First-principles data

HSE06 hybrid DFT run on Ba₃Sr₂Sb₃ [P6₃/mcm, #193] finished: calculated energy gap = 0.5 eV
HSE06 hybrid DFT run on Rh₃Ga [Imm2, #44] finished: calculated energy gap = 0.0 eV
r2SCAN meta-GGA run on TiCuIn2 [P4/mmm] finished: calculated energy gap = 0.0 eV
r2SCAN+U run on Li₂FeO₃ [C2/m, #12] finished: calculated energy gap = 1.1 eV